Computed values

Task: estimate the PBEsol result for the hafnium ruthenium nitride Hf3RuN4 in Cmmm (constrained to the Hf3TiN4 lattice).
Answer: density of states N(E) averaged over approximately E_F ± 0.2 eV 0.608 states/eV per atom

Task: estimate the PBEsol result for La2AsSe in R-3m.
Answer: bulk elastic modulus 74 GPa